Relaxed structures from a DFT study of Pb at the Σ5 (210)[001] symmetric tilt grain boundary in bcc Mo

They can include metastable forms and reference structures, such as a clean host or a free molecule. Learned potentials proposed many of the starting structures, and made any amorphous part.

A periodic cell (Mo145Pb), relaxed in r2SCAN with the first 21 atoms held:
146
Lattice="12.6031 0 0 0 7.0453 0 0 0 26.1918" pbc="T T T"
Mo 9.452 1.679 0
Mo 4.401 1.765 0.131
Mo 6.965 1.769 0.29
Mo 2.405 4.184 1.033
Mo 5.536 4.225 1.046
Mo 8.645 4.182 1.039
Mo 11.814 4.15 1.012
Mo 0.781 6.439 1.406
Mo 10.29 6.401 1.434
Mo 7.126 6.347 1.508
Mo 3.927 6.376 1.476
Mo 11.779 6.347 24.684
Mo 2.375 6.376 24.716
Mo 5.52 6.439 24.786
Mo 8.614 6.401 24.758
Mo 0.765 4.225 25.146
Mo 3.897 4.184 25.158
Mo 7.091 4.15 25.18
Mo 10.26 4.182 25.152
Mo 11.94 1.769 25.902
Mo 1.901 1.765 26.061
Mo 11.82 1.417 2.27
Mo 2.428 1.403 2.361
Mo 8.663 1.392 2.449
Mo 5.533 1.385 2.48
Mo 0.813 3.524 3.025
Mo 10.243 3.523 3.038
Mo 3.977 3.531 3.062
Mo 7.097 3.527 3.087
Mo 2.381 5.662 3.69
Mo 5.532 5.653 3.734
Mo 8.684 5.652 3.717
Mo 11.836 5.666 3.656
Mo 0.802 0.691 4.394
Mo 3.95 0.695 4.445
Mo 10.266 0.69 4.423
Mo 7.108 0.692 4.457
Mo 2.377 2.83 5.122
Mo 11.831 2.828 5.098
Mo 5.531 2.833 5.186
Mo 8.681 2.829 5.167
Mo 0.804 4.937 5.802
Mo 3.956 4.936 5.833
Mo 10.257 4.929 5.814
Mo 7.108 4.945 5.858
Mo 2.378 7.045 6.52
Mo 11.83 7.044 6.498
Mo 5.529 7.041 6.565
Mo 8.687 7.041 6.551
Mo 0.801 2.102 7.213
Mo 10.253 2.104 7.247
Mo 3.955 2.107 7.261
Mo 7.105 2.111 7.261
Mo 2.377 4.21 7.906
Mo 8.684 4.213 7.94
Mo 11.832 4.21 7.891
Mo 5.53 4.214 7.954
Mo 3.955 6.349 8.646
Mo 10.258 6.346 8.629
Mo 0.801 6.356 8.617
Mo 7.105 6.357 8.685
Mo 11.837 1.384 9.348
Mo 2.369 1.385 9.363
Mo 5.511 1.385 9.4
Mo 8.7 1.386 9.386
Mo 0.794 3.519 9.989
Mo 3.918 3.52 10.024
Mo 7.104 3.527 10.03
Mo 10.284 3.519 10.011
Mo 2.355 5.654 10.626
Mo 11.844 5.659 10.619
Mo 5.418 5.583 10.731
Mo 8.799 5.595 10.698
Mo 0.808 0.71 11.579
Mo 3.98 0.668 11.625
Mo 10.227 0.673 11.602
Pb 7.088 0.578 12.01
Mo 11.845 2.832 12.043
Mo 2.337 2.853 12.05
Mo 5.456 2.978 12.076
Mo 8.741 2.958 12.067
Mo 0.747 5.272 12.78
Mo 10.838 5.29 13.028
Mo 3.23 5.337 13.069
Mo 8.357 5.236 13.302
Mo 5.7 5.252 13.38
Mo 0.783 2.901 14.113
Mo 3.953 2.875 14.149
Mo 10.209 2.864 14.146
Mo 7.076 2.864 14.166
Mo 2.307 0.631 14.521
Mo 11.842 0.617 14.505
Mo 5.434 0.718 14.725
Mo 8.711 0.703 14.716
Mo 0.775 5.63 15.359
Mo 3.943 5.662 15.544
Mo 10.19 5.652 15.509
Mo 7.072 5.696 15.601
Mo 2.358 3.53 16.139
Mo 11.789 3.528 16.134
Mo 5.513 3.545 16.198
Mo 8.625 3.542 16.188
Mo 0.768 1.386 16.762
Mo 3.922 1.404 16.831
Mo 10.218 1.398 16.816
Mo 7.07 1.415 16.876
Mo 2.336 6.364 17.526
Mo 11.805 6.361 17.513
Mo 5.494 6.359 17.591
Mo 8.649 6.358 17.582
Mo 0.772 4.225 18.214
Mo 3.92 4.227 18.276
Mo 7.07 4.229 18.311
Mo 10.225 4.225 18.256
Mo 2.342 2.124 18.93
Mo 11.799 2.12 18.922
Mo 5.492 2.12 18.972
Mo 8.646 2.119 18.963
Mo 0.771 0.01 19.612
Mo 10.222 0.01 19.644
Mo 3.916 0.013 19.666
Mo 7.068 0.011 19.703
Mo 11.8 4.95 20.337
Mo 5.495 4.944 20.397
Mo 8.648 4.944 20.386
Mo 2.345 4.952 20.353
Mo 0.769 2.842 20.998
Mo 10.222 2.839 21.032
Mo 3.915 2.841 21.061
Mo 7.067 2.84 21.096
Mo 2.349 0.703 21.749
Mo 11.798 0.7 21.733
Mo 5.494 0.701 21.797
Mo 8.636 0.699 21.781
Mo 0.771 5.659 22.45
Mo 3.92 5.67 22.499
Mo 7.068 5.673 22.54
Mo 10.221 5.662 22.476
Mo 2.327 3.54 23.126
Mo 11.812 3.532 23.106
Mo 5.488 3.53 23.17
Mo 8.663 3.531 23.156
Mo 0.766 1.39 23.709
Mo 10.241 1.398 23.744
Mo 3.867 1.411 23.825
Mo 7.079 1.423 23.922

A periodic cell (Mo145Pb), relaxed in r2SCAN with the first 21 atoms held:
146
Lattice="12.6031 0 0 0 7.0453 0 0 0 26.1918" pbc="T T T"
Mo 9.452 1.679 0
Mo 4.401 1.765 0.131
Mo 6.965 1.769 0.29
Mo 2.405 4.184 1.033
Mo 5.536 4.225 1.046
Mo 8.645 4.182 1.039
Mo 11.814 4.15 1.012
Mo 0.781 6.439 1.406
Mo 10.29 6.401 1.434
Mo 7.126 6.347 1.508
Mo 3.927 6.376 1.476
Mo 11.779 6.347 24.684
Mo 2.375 6.376 24.716
Mo 5.52 6.439 24.786
Mo 8.614 6.401 24.758
Mo 0.765 4.225 25.146
Mo 3.897 4.184 25.158
Mo 7.091 4.15 25.18
Mo 10.26 4.182 25.152
Mo 11.94 1.769 25.902
Mo 1.901 1.765 26.061
Mo 11.823 1.417 2.268
Mo 2.429 1.409 2.369
Mo 8.666 1.39 2.442
Mo 5.53 1.386 2.479
Mo 0.814 3.526 3.025
Mo 10.244 3.523 3.037
Mo 3.974 3.536 3.069
Mo 7.094 3.524 3.081
Mo 2.379 5.664 3.696
Mo 5.526 5.654 3.734
Mo 8.683 5.653 3.71
Mo 11.838 5.665 3.657
Mo 0.804 0.696 4.406
Mo 3.946 0.696 4.441
Mo 10.269 0.686 4.412
Mo 7.104 0.694 4.459
Mo 2.377 2.831 5.14
Mo 8.681 2.83 5.148
Mo 11.833 2.828 5.099
Mo 5.522 2.835 5.186
Mo 0.805 4.93 5.807
Mo 3.948 4.946 5.847
Mo 7.1 4.938 5.843
Mo 10.258 4.937 5.81
Mo 2.37 7.042 6.535
Mo 8.679 7.044 6.533
Mo 11.836 7.044 6.501
Mo 5.52 7.043 6.564
Mo 0.804 2.105 7.24
Mo 10.256 2.101 7.22
Mo 3.944 2.114 7.253
Mo 7.096 2.107 7.267
Mo 2.373 4.213 7.928
Mo 8.679 4.211 7.916
Mo 11.83 4.208 7.891
Mo 5.524 4.216 7.953
Mo 0.798 6.347 8.624
Mo 10.251 6.356 8.623
Mo 3.947 6.358 8.68
Mo 7.098 6.351 8.651
Mo 2.354 1.384 9.377
Mo 5.539 1.389 9.4
Mo 8.682 1.385 9.368
Mo 11.819 1.384 9.353
Mo 0.763 3.518 10.007
Mo 3.941 3.528 10.025
Mo 7.127 3.522 10.027
Mo 10.249 3.519 9.993
Mo 8.695 5.658 10.636
Mo 11.81 5.656 10.613
Mo 2.255 5.593 10.699
Mo 5.637 5.589 10.723
Mo 0.817 0.679 11.601
Mo 7.062 0.667 11.627
Mo 10.245 0.71 11.586
Pb 3.943 0.58 12.006
Mo 11.796 2.844 12.047
Mo 8.698 2.841 12.051
Mo 2.297 2.964 12.064
Mo 5.58 2.978 12.076
Mo 10.277 5.268 12.783
Mo 0.175 5.331 13.03
Mo 7.781 5.311 13.068
Mo 2.647 5.235 13.321
Mo 5.306 5.263 13.357
Mo 0.809 2.877 14.14
Mo 10.234 2.899 14.117
Mo 3.944 2.867 14.163
Mo 7.066 2.87 14.153
Mo 8.704 0.628 14.525
Mo 11.77 0.623 14.508
Mo 2.294 0.712 14.708
Mo 5.574 0.713 14.726
Mo 10.231 5.629 15.362
Mo 0.814 5.658 15.514
Mo 7.065 5.658 15.54
Mo 3.94 5.698 15.597
Mo 8.646 3.526 16.149
Mo 11.817 3.53 16.133
Mo 2.379 3.546 16.181
Mo 5.492 3.545 16.197
Mo 0.782 1.403 16.808
Mo 7.082 1.399 16.837
Mo 10.23 1.383 16.769
Mo 3.934 1.417 16.87
Mo 8.665 6.359 17.534
Mo 11.798 6.363 17.514
Mo 2.353 6.362 17.574
Mo 5.513 6.359 17.591
Mo 0.777 4.227 18.25
Mo 10.23 4.225 18.221
Mo 3.936 4.231 18.302
Mo 7.087 4.225 18.285
Mo 8.656 2.12 18.941
Mo 11.797 2.123 18.921
Mo 2.353 2.122 18.953
Mo 5.512 2.12 18.973
Mo 0.77 0.013 19.635
Mo 10.222 0.008 19.622
Mo 3.936 0.012 19.686
Mo 7.086 0.012 19.682
Mo 11.799 4.952 20.338
Mo 5.512 4.943 20.397
Mo 8.656 4.946 20.365
Mo 2.353 4.95 20.373
Mo 0.769 2.842 21.016
Mo 10.223 2.841 21.014
Mo 3.928 2.841 21.074
Mo 7.08 2.838 21.083
Mo 11.796 0.701 21.733
Mo 2.356 0.701 21.761
Mo 5.508 0.701 21.798
Mo 8.645 0.7 21.768
Mo 0.773 5.66 22.461
Mo 3.93 5.668 22.51
Mo 7.077 5.675 22.529
Mo 10.223 5.661 22.466
Mo 2.33 3.536 23.134
Mo 8.667 3.533 23.147
Mo 11.813 3.532 23.106
Mo 5.496 3.529 23.17
Mo 0.768 1.389 23.715
Mo 10.242 1.399 23.738
Mo 3.873 1.409 23.83
Mo 7.087 1.425 23.917

A periodic cell (Mo145Pb), relaxed in r2SCAN with the first 21 atoms held:
146
Lattice="12.6031 0 0 0 7.0453 0 0 0 26.1918" pbc="T T T"
Mo 9.452 1.679 0
Mo 4.401 1.765 0.131
Mo 6.965 1.769 0.29
Mo 2.405 4.184 1.033
Mo 5.536 4.225 1.046
Mo 8.645 4.182 1.039
Mo 11.814 4.15 1.012
Mo 0.781 6.439 1.406
Mo 10.29 6.401 1.434
Mo 7.126 6.347 1.508
Mo 3.927 6.376 1.476
Mo 11.779 6.347 24.684
Mo 2.375 6.376 24.716
Mo 5.52 6.439 24.786
Mo 8.614 6.401 24.758
Mo 0.765 4.225 25.146
Mo 3.897 4.184 25.158
Mo 7.091 4.15 25.18
Mo 10.26 4.182 25.152
Mo 11.94 1.769 25.902
Mo 1.901 1.765 26.061
Mo 11.817 1.422 2.279
Mo 2.425 1.406 2.359
Mo 5.533 1.384 2.472
Mo 8.667 1.393 2.45
Mo 0.81 3.525 3.025
Mo 10.245 3.531 3.047
Mo 3.975 3.531 3.061
Mo 7.098 3.525 3.081
Mo 2.376 5.664 3.687
Mo 5.533 5.654 3.726
Mo 8.689 5.655 3.719
Mo 11.834 5.668 3.664
Mo 0.798 0.697 4.404
Mo 3.947 0.692 4.429
Mo 10.268 0.692 4.422
Mo 7.112 0.696 4.46
Mo 2.373 2.831 5.118
Mo 11.83 2.832 5.118
Mo 5.531 2.836 5.166
Mo 8.688 2.831 5.17
Mo 0.798 4.932 5.804
Mo 3.952 4.945 5.825
Mo 7.113 4.938 5.844
Mo 10.262 4.94 5.831
Mo 2.368 0 6.515
Mo 5.534 0.002 6.545
Mo 11.833 7.044 6.514
Mo 8.692 7.04 6.556
Mo 0.795 2.107 7.238
Mo 3.95 2.106 7.23
Mo 10.259 2.112 7.242
Mo 7.114 2.108 7.269
Mo 2.375 4.211 7.898
Mo 5.533 4.213 7.928
Mo 8.687 4.215 7.946
Mo 11.832 4.215 7.915
Mo 0.801 6.348 8.621
Mo 3.953 6.361 8.633
Mo 7.112 6.352 8.654
Mo 10.258 6.356 8.665
Mo 2.381 1.386 9.357
Mo 5.523 1.388 9.38
Mo 8.668 1.384 9.393
Mo 11.848 1.385 9.364
Mo 0.828 3.521 10.003
Mo 3.942 3.523 10.001
Mo 7.074 3.523 10.03
Mo 10.257 3.525 10.016
Mo 2.387 5.66 10.617
Mo 5.507 5.656 10.639
Mo 8.581 5.581 10.732
Mo 11.945 5.601 10.683
Mo 0.777 0.684 11.591
Mo 3.964 0.712 11.595
Mo 7.136 0.67 11.633
Pb 10.236 0.585 12.004
Mo 2.388 2.837 12.045
Mo 5.488 2.862 12.057
Mo 8.611 2.986 12.078
Mo 11.893 2.956 12.058
Mo 3.869 5.277 12.794
Mo 1.347 5.306 13.012
Mo 6.349 5.36 13.089
Mo 11.47 5.231 13.277
Mo 8.818 5.267 13.389
Mo 0.757 2.873 14.14
Mo 3.933 2.908 14.12
Mo 7.098 2.885 14.151
Mo 10.22 2.868 14.163
Mo 2.387 0.617 14.506
Mo 5.451 0.642 14.534
Mo 8.575 0.723 14.721
Mo 11.862 0.705 14.704
Mo 3.927 5.632 15.374
Mo 0.736 5.655 15.497
Mo 7.083 5.665 15.557
Mo 10.217 5.7 15.591
Mo 2.337 3.53 16.139
Mo 5.506 3.529 16.155
Mo 11.774 3.547 16.176
Mo 8.657 3.55 16.196
Mo 0.768 1.401 16.804
Mo 3.919 1.387 16.78
Mo 7.066 1.406 16.839
Mo 10.217 1.419 16.861
Mo 2.354 6.362 17.518
Mo 5.483 6.363 17.544
Mo 8.637 6.364 17.586
Mo 11.801 6.363 17.567
Mo 0.776 4.228 18.246
Mo 3.922 4.225 18.236
Mo 7.062 4.228 18.29
Mo 10.217 4.232 18.29
Mo 2.353 2.123 18.928
Mo 5.488 2.124 18.949
Mo 11.798 2.122 18.945
Mo 8.634 2.122 18.966
Mo 0.782 0.014 19.633
Mo 3.924 0.01 19.638
Mo 7.054 0.014 19.685
Mo 10.212 0.012 19.67
Mo 2.354 4.951 20.35
Mo 5.492 4.947 20.377
Mo 8.637 4.948 20.388
Mo 11.8 4.951 20.361
Mo 0.775 2.844 21.014
Mo 3.92 2.84 21.04
Mo 10.214 2.844 21.048
Mo 7.059 2.841 21.085
Mo 2.356 0.703 21.749
Mo 11.796 0.701 21.745
Mo 5.491 0.704 21.785
Mo 8.627 0.7 21.782
Mo 0.775 5.661 22.46
Mo 3.923 5.668 22.487
Mo 7.062 5.676 22.531
Mo 10.217 5.662 22.488
Mo 2.329 3.541 23.125
Mo 11.813 3.53 23.115
Mo 5.487 3.534 23.161
Mo 8.659 3.532 23.157
Mo 0.769 1.39 23.714
Mo 10.238 1.399 23.748
Mo 3.871 1.41 23.818
Mo 7.078 1.426 23.918

A periodic cell (Mo145Pb), relaxed in r2SCAN with the first 21 atoms held:
146
Lattice="12.6031 0 0 0 7.0453 0 0 0 26.1918" pbc="T T T"
Mo 9.452 1.679 0
Mo 4.401 1.765 0.131
Mo 6.965 1.769 0.29
Mo 2.405 4.184 1.033
Mo 5.536 4.225 1.046
Mo 8.645 4.182 1.039
Mo 11.814 4.15 1.012
Mo 0.781 6.439 1.406
Mo 10.29 6.401 1.434
Mo 7.126 6.347 1.508
Mo 3.927 6.376 1.476
Mo 11.779 6.347 24.684
Mo 2.375 6.376 24.716
Mo 5.52 6.439 24.786
Mo 8.614 6.401 24.758
Mo 0.765 4.225 25.146
Mo 3.897 4.184 25.158
Mo 7.091 4.15 25.18
Mo 10.26 4.182 25.152
Mo 11.94 1.769 25.902
Mo 1.901 1.765 26.061
Mo 11.821 1.421 2.278
Mo 2.425 1.408 2.368
Mo 8.666 1.389 2.442
Mo 5.53 1.383 2.471
Mo 0.811 3.531 3.034
Mo 10.245 3.526 3.037
Mo 3.972 3.532 3.062
Mo 7.094 3.522 3.078
Mo 2.372 5.665 3.696
Mo 5.525 5.654 3.725
Mo 8.687 5.653 3.709
Mo 11.837 5.668 3.664
Mo 0.8 0.696 4.404
Mo 3.94 0.697 4.443
Mo 7.105 0.689 4.445
Mo 10.27 0.693 4.423
Mo 2.368 2.833 5.143
Mo 8.683 2.829 5.146
Mo 11.833 2.83 5.118
Mo 5.521 2.835 5.165
Mo 0.798 4.94 5.823
Mo 3.939 4.938 5.831
Mo 7.101 4.944 5.835
Mo 10.261 4.931 5.814
Mo 5.512 0.001 6.543
Mo 2.363 7.042 6.537
Mo 8.688 7.043 6.533
Mo 11.831 7.042 6.516
Mo 0.795 2.111 7.234
Mo 7.099 2.104 7.236
Mo 10.261 2.106 7.247
Mo 3.934 2.109 7.261
Mo 2.367 4.216 7.933
Mo 5.519 4.212 7.925
Mo 8.679 4.209 7.912
Mo 11.828 4.212 7.916
Mo 10.252 6.348 8.63
Mo 3.938 6.351 8.645
Mo 7.095 6.361 8.638
Mo 0.792 6.355 8.661
Mo 2.381 1.385 9.383
Mo 5.524 1.387 9.378
Mo 8.667 1.386 9.368
Mo 11.808 1.384 9.367
Mo 0.786 3.524 10.01
Mo 3.968 3.523 10.022
Mo 7.096 3.522 10.005
Mo 10.214 3.521 10.01
Mo 5.537 5.659 10.641
Mo 8.656 5.658 10.62
Mo 2.475 5.587 10.716
Mo 11.71 5.596 10.692
Mo 3.903 0.671 11.621
Mo 7.083 0.713 11.599
Mo 10.268 0.685 11.604
Pb 0.795 0.585 12.001
Mo 8.644 2.846 12.053
Mo 5.543 2.851 12.053
Mo 2.424 2.985 12.071
Mo 11.748 2.965 12.063
Mo 7.139 5.271 12.795
Mo 9.648 5.335 13.026
Mo 4.649 5.336 13.076
Mo 12.115 5.242 13.307
Mo 2.173 5.265 13.36
Mo 3.916 2.879 14.149
Mo 7.08 2.904 14.124
Mo 10.26 2.883 14.143
Mo 0.794 2.873 14.159
Mo 5.556 0.637 14.527
Mo 8.621 0.625 14.517
Mo 2.429 0.718 14.716
Mo 11.744 0.715 14.703
Mo 7.082 5.633 15.374
Mo 3.92 5.661 15.544
Mo 10.265 5.66 15.513
Mo 0.789 5.704 15.588
Mo 8.667 3.53 16.144
Mo 5.498 3.528 16.155
Mo 2.344 3.551 16.188
Mo 11.83 3.55 16.178
Mo 3.938 1.404 16.831
Mo 7.084 1.386 16.786
Mo 10.231 1.404 16.812
Mo 0.783 1.423 16.855
Mo 5.521 6.362 17.541
Mo 8.647 6.363 17.529
Mo 2.365 6.365 17.576
Mo 11.802 6.366 17.568
Mo 7.083 4.225 18.244
Mo 0.783 4.235 18.283
Mo 3.944 4.227 18.277
Mo 10.225 4.229 18.256
Mo 5.514 2.122 18.949
Mo 8.645 2.124 18.937
Mo 11.798 2.123 18.946
Mo 2.365 2.123 18.956
Mo 10.21 0.014 19.644
Mo 0.782 0.015 19.661
Mo 3.949 0.014 19.666
Mo 7.078 0.011 19.655
Mo 5.513 4.946 20.376
Mo 8.646 4.948 20.364
Mo 2.364 4.952 20.374
Mo 11.798 4.953 20.361
Mo 0.776 2.847 21.031
Mo 10.216 2.843 21.032
Mo 3.936 2.84 21.062
Mo 7.075 2.841 21.061
Mo 11.796 0.701 21.745
Mo 2.364 0.702 21.763
Mo 5.51 0.704 21.785
Mo 8.635 0.702 21.767
Mo 0.778 5.661 22.473
Mo 3.935 5.671 22.5
Mo 7.074 5.673 22.517
Mo 10.218 5.663 22.476
Mo 2.334 3.537 23.134
Mo 8.663 3.536 23.146
Mo 11.812 3.531 23.115
Mo 5.497 3.533 23.161
Mo 0.77 1.39 23.72
Mo 10.24 1.4 23.744
Mo 3.876 1.409 23.826
Mo 7.086 1.424 23.908

A periodic cell (Mo145Pb), relaxed in r2SCAN with the first 21 atoms held:
146
Lattice="12.6031 0 0 0 7.0453 0 0 0 26.1918" pbc="T T T"
Mo 9.452 1.679 0
Mo 4.401 1.765 0.131
Mo 6.965 1.769 0.29
Mo 2.405 4.184 1.033
Mo 5.536 4.225 1.046
Mo 8.645 4.182 1.039
Mo 11.814 4.15 1.012
Mo 0.781 6.439 1.406
Mo 10.29 6.401 1.434
Mo 7.126 6.347 1.508
Mo 3.927 6.376 1.476
Mo 11.779 6.347 24.684
Mo 2.375 6.376 24.716
Mo 5.52 6.439 24.786
Mo 8.614 6.401 24.758
Mo 0.765 4.225 25.146
Mo 3.897 4.184 25.158
Mo 7.091 4.15 25.18
Mo 10.26 4.182 25.152
Mo 11.94 1.769 25.902
Mo 1.901 1.765 26.061
Mo 11.818 1.419 2.269
Mo 2.428 1.408 2.365
Mo 8.661 1.392 2.444
Mo 5.531 1.386 2.479
Mo 0.815 3.527 3.021
Mo 10.243 3.524 3.03
Mo 3.977 3.535 3.065
Mo 7.094 3.528 3.084
Mo 11.838 5.668 3.65
Mo 2.382 5.666 3.693
Mo 5.529 5.656 3.736
Mo 8.682 5.654 3.711
Mo 0.806 0.696 4.391
Mo 3.95 0.7 4.447
Mo 10.267 0.69 4.407
Mo 7.104 0.696 4.455
Mo 2.381 2.836 5.133
Mo 11.833 2.83 5.089
Mo 5.527 2.841 5.19
Mo 8.677 2.831 5.151
Mo 0.809 4.94 5.798
Mo 3.954 4.945 5.838
Mo 7.102 4.948 5.849
Mo 10.259 4.934 5.795
Mo 2.381 0.005 6.529
Mo 8.679 0.001 6.537
Mo 11.836 0.003 6.486
Mo 5.52 0.004 6.574
Mo 0.807 2.108 7.217
Mo 10.256 2.107 7.219
Mo 3.949 2.119 7.269
Mo 7.095 2.111 7.263
Mo 2.382 4.216 7.924
Mo 8.674 4.21 7.911
Mo 11.838 4.21 7.865
Mo 5.525 4.221 7.979
Mo 10.258 6.345 8.585
Mo 0.817 6.357 8.605
Mo 3.956 6.359 8.669
Mo 7.093 6.362 8.668
Mo 11.828 1.391 9.325
Mo 2.377 1.397 9.374
Mo 5.523 1.384 9.425
Mo 8.681 1.38 9.367
Mo 0.78 3.518 9.989
Mo 7.106 3.522 10.044
Mo 10.256 3.517 9.974
Mo 3.938 3.53 10.052
Mo 11.837 5.663 10.542
Mo 8.697 5.637 10.614
Mo 2.34 5.652 10.665
Mo 5.522 5.63 10.816
Mo 10.233 0.74 11.479
Mo 0.842 0.701 11.591
Mo 3.982 0.642 11.666
Mo 7.064 0.661 11.696
Mo 8.692 2.84 12.04
Mo 11.819 2.798 12.022
Mo 2.334 2.889 12.049
Mo 5.528 2.917 12.079
Mo 0.562 5.278 12.859
Pb 10.441 5.279 12.877
Mo 7.763 5.391 13.064
Mo 2.95 5.351 13.162
Mo 5.397 5.292 13.415
Mo 0.805 2.895 14.125
Mo 3.95 2.852 14.136
Mo 10.235 2.758 14.161
Mo 7.076 2.898 14.151
Mo 2.343 0.672 14.543
Mo 5.517 0.724 14.605
Mo 11.841 0.666 14.598
Mo 8.658 0.7 14.662
Mo 0.83 5.639 15.431
Mo 10.206 5.631 15.555
Mo 3.928 5.67 15.599
Mo 7.07 5.676 15.564
Mo 2.373 3.519 16.159
Mo 5.497 3.535 16.195
Mo 8.644 3.533 16.186
Mo 11.814 3.523 16.165
Mo 0.769 1.385 16.785
Mo 3.933 1.403 16.838
Mo 7.09 1.408 16.84
Mo 10.23 1.393 16.834
Mo 2.345 6.36 17.544
Mo 11.801 6.35 17.529
Mo 5.507 6.364 17.578
Mo 8.663 6.355 17.574
Mo 0.783 4.219 18.236
Mo 3.932 4.217 18.293
Mo 7.077 4.221 18.296
Mo 10.23 4.216 18.271
Mo 2.355 2.114 18.939
Mo 11.802 2.109 18.934
Mo 5.501 2.113 18.97
Mo 8.648 2.113 18.959
Mo 0.777 0.005 19.63
Mo 10.222 0.003 19.649
Mo 3.927 0.006 19.673
Mo 7.076 0.008 19.693
Mo 11.802 4.946 20.346
Mo 2.351 4.945 20.361
Mo 5.503 4.941 20.392
Mo 8.649 4.94 20.383
Mo 0.774 2.839 21.012
Mo 10.222 2.834 21.039
Mo 3.924 2.834 21.066
Mo 7.072 2.837 21.091
Mo 11.8 0.696 21.741
Mo 2.355 0.697 21.755
Mo 5.5 0.697 21.796
Mo 8.638 0.695 21.78
Mo 0.775 5.656 22.462
Mo 3.926 5.664 22.502
Mo 7.072 5.671 22.537
Mo 10.223 5.658 22.478
Mo 2.328 3.533 23.13
Mo 11.813 3.529 23.11
Mo 5.492 3.526 23.169
Mo 8.664 3.529 23.156
Mo 0.769 1.387 23.716
Mo 10.242 1.394 23.747
Mo 3.872 1.406 23.828
Mo 7.082 1.421 23.922

A periodic cell (Mo145Pb), relaxed in r2SCAN with the first 21 atoms held:
146
Lattice="12.6031 0 0 0 7.0453 0 0 0 26.1918" pbc="T T T"
Mo 9.452 1.679 0
Mo 4.401 1.765 0.131
Mo 6.965 1.769 0.29
Mo 2.405 4.184 1.033
Mo 5.536 4.225 1.046
Mo 8.645 4.182 1.039
Mo 11.814 4.15 1.012
Mo 0.781 6.439 1.406
Mo 10.29 6.401 1.434
Mo 7.126 6.347 1.508
Mo 3.927 6.376 1.476
Mo 11.779 6.347 24.684
Mo 2.375 6.376 24.716
Mo 5.52 6.439 24.786
Mo 8.614 6.401 24.758
Mo 0.765 4.225 25.146
Mo 3.897 4.184 25.158
Mo 7.091 4.15 25.18
Mo 10.26 4.182 25.152
Mo 11.94 1.769 25.902
Mo 1.901 1.765 26.061
Mo 11.818 1.42 2.269
Mo 2.429 1.407 2.362
Mo 8.661 1.393 2.446
Mo 5.531 1.387 2.479
Mo 0.813 3.524 3.017
Mo 10.241 3.527 3.034
Mo 3.976 3.535 3.066
Mo 7.094 3.528 3.083
Mo 11.834 5.669 3.649
Mo 2.38 5.665 3.688
Mo 5.529 5.657 3.735
Mo 8.681 5.656 3.715
Mo 0.801 0.695 4.389
Mo 3.948 0.698 4.438
Mo 10.263 0.692 4.409
Mo 7.102 0.699 4.462
Mo 2.377 2.833 5.122
Mo 11.828 2.831 5.09
Mo 5.526 2.841 5.189
Mo 8.676 2.835 5.16
Mo 0.802 4.934 5.786
Mo 3.952 4.948 5.837
Mo 7.1 4.945 5.849
Mo 10.251 4.94 5.806
Mo 2.377 0.002 6.519
Mo 8.673 0.003 6.546
Mo 11.828 0.003 6.485
Mo 5.527 0.004 6.572
Mo 0.798 2.108 7.211
Mo 10.247 2.107 7.225
Mo 3.951 2.111 7.253
Mo 7.096 2.118 7.277
Mo 2.38 4.21 7.898
Mo 8.672 4.215 7.936
Mo 11.822 4.21 7.866
Mo 5.527 4.221 7.979
Mo 0.793 6.346 8.578
Mo 10.233 6.359 8.612
Mo 3.955 6.361 8.66
Mo 7.093 6.361 8.675
Mo 11.823 1.39 9.325
Mo 2.366 1.379 9.357
Mo 5.522 1.385 9.422
Mo 8.671 1.397 9.384
Mo 0.787 3.518 9.969
Mo 3.936 3.521 10.035
Mo 10.262 3.517 9.996
Mo 7.104 3.532 10.057
Mo 11.813 5.662 10.54
Mo 2.354 5.637 10.604
Mo 8.709 5.651 10.676
Mo 5.526 5.63 10.813
Mo 0.804 0.741 11.474
Mo 10.199 0.696 11.6
Mo 7.061 0.637 11.675
Mo 3.978 0.663 11.682
Mo 2.35 2.842 12.033
Mo 11.825 2.795 12.021
Mo 5.503 2.918 12.078
Mo 8.703 2.883 12.054
Pb 0.62 5.274 12.864
Mo 10.499 5.275 12.876
Mo 3.294 5.405 13.057
Mo 8.109 5.333 13.18
Mo 5.657 5.295 13.41
Mo 7.074 2.845 14.14
Mo 3.947 2.907 14.145
Mo 10.215 2.892 14.131
Mo 0.791 2.76 14.157
Mo 5.498 0.722 14.602
Mo 8.674 0.671 14.554
Mo 11.786 0.666 14.6
Mo 2.362 0.7 14.657
Mo 10.187 5.64 15.442
Mo 0.803 5.633 15.547
Mo 3.948 5.676 15.559
Mo 7.091 5.67 15.605
Mo 2.367 3.535 16.179
Mo 5.516 3.535 16.194
Mo 8.637 3.517 16.168
Mo 11.798 3.524 16.163
Mo 0.775 1.397 16.826
Mo 3.922 1.412 16.833
Mo 7.078 1.401 16.847
Mo 10.237 1.382 16.792
Mo 11.809 6.349 17.53
Mo 2.346 6.36 17.564
Mo 5.505 6.364 17.577
Mo 8.663 6.358 17.555
Mo 10.224 4.219 18.245
Mo 0.778 4.218 18.262
Mo 3.935 4.223 18.286
Mo 7.08 4.215 18.305
Mo 2.356 2.116 18.948
Mo 11.8 2.11 18.932
Mo 5.507 2.114 18.97
Mo 8.648 2.112 18.95
Mo 0.777 0.005 19.638
Mo 10.221 0.005 19.64
Mo 3.933 0.01 19.675
Mo 7.079 0.005 19.69
Mo 11.801 4.944 20.347
Mo 2.355 4.947 20.368
Mo 5.506 4.942 20.392
Mo 8.652 4.941 20.376
Mo 0.772 2.836 21.021
Mo 10.22 2.838 21.031
Mo 3.926 2.839 21.068
Mo 7.076 2.833 21.09
Mo 11.798 0.696 21.74
Mo 2.357 0.699 21.761
Mo 5.504 0.698 21.797
Mo 8.639 0.694 21.774
Mo 0.774 5.656 22.461
Mo 3.927 5.666 22.506
Mo 7.074 5.669 22.533
Mo 10.222 5.658 22.478
Mo 2.33 3.535 23.133
Mo 11.814 3.528 23.11
Mo 5.493 3.526 23.169
Mo 8.666 3.528 23.153
Mo 0.768 1.384 23.72
Mo 10.242 1.395 23.744
Mo 3.873 1.407 23.829
Mo 7.084 1.42 23.921
